Simulation summary

Q: What does GGA-PBE give for ZrHfO4 [P-4m2] ((001)-plane biaxial strain: -1%)?
A: The energy relative to the unstrained structure is 4.144 meV atom⁻¹ and the ⟨σ∥⟩ (tension positive) is -5.632 GPa.

Q: What does PET-OMat-S (machine-learned potential) give for TiMo3Fe8 [P3m1] (-1.5% axial strain in the [0001] direction)?
A: The energy relative to the unstrained structure is 1.881 meV atom⁻¹ and the σ (uniaxial, tension positive) is -3.385 GPa.

Q: What does PET-MAD-S 1.6+D3(BJ) (machine-learned potential) give for TiO2 [P3121] (+1% uniaxial strain along [11-20], other dimensions held)?
A: The energy relative to the unstrained structure is 0.522 meV atom⁻¹ and the σ (uniaxial, tension positive) is 0.897 GPa.

Task: estimate the SevenNet-0 (machine-learned potential) result for CaFe2O4 [Cmcm] (-1% uniaxial strain along [001]).
Answer: energy relative to the unstrained structure 0.654 meV atom⁻¹ and σ (uniaxial, tension positive) -1.909 GPa

Q: What does DFT-LDA give for In2PAs [I-42d] (+1.5% axial strain in the [001] direction)?
A: The energy relative to the unstrained structure is 1.004 meV atom⁻¹ and the σ (uniaxial, tension positive) is 0.828 GPa.

Task: estimate the MACE-MPA-0 (machine-learned potential) result for NaYBi [I4/mmm] ((001) in-plane biaxial strain of -4.5%, no out-of-plane cell relaxation).
Answer: energy relative to the unstrained structure 42.81 meV atom⁻¹ and ⟨σ∥⟩ (tension positive) -5.972 GPa

Q: What does SevenNet-0 (machine-learned potential) give for a sheet of NiSnO2Cl2 (+0.75% uniaxial strain along a shortest lattice vector)?
A: The energy relative to the unstrained structure is 0.327 meV atom⁻¹ and the σ2D (uniaxial, tensile positive) is 0.621 N/m.

Task: estimate the PBE+D3(BJ) result for CdZnO2 [R3m] (+2% biaxial strain in the (0001) plane, other dimensions held).
Answer: energy relative to the unstrained structure 7.804 meV atom⁻¹ and ⟨σ∥⟩ (tension positive) 4.264 GPa

Q: What does DFT-LDA give for GaAlBi2 [P-4m2] (ε = +2% along [001], all other strain components zero)?
A: The energy relative to the unstrained structure is 2.624 meV atom⁻¹ and the σ (uniaxial, tension positive) is 1.369 GPa.

Q: What does GGA-PBEsol give for bromargyrite (AgBr) ((111) in-plane biaxial strain of +1%, no out-of-plane cell relaxation)?
A: The energy relative to the unstrained structure is 1.512 meV atom⁻¹ and the ⟨σ∥⟩ (tension positive) is 1.038 GPa.

Q: What does revPBE give for Hg2SSe [P-4m2] ((001)-plane biaxial strain: +1%) (remark: doubtful: it includes the strain energy of another functional's geometry)?
A: The energy relative to the unstrained structure is -0.402 meV atom⁻¹.

Q: What does GGA-PBEsol give for Ge3N4 [I-43d] (-2.4% axial strain in the [110] direction)?
A: The energy relative to the unstrained structure is 5.352 meV atom⁻¹ and the σ (uniaxial, tension positive) is -6.088 GPa.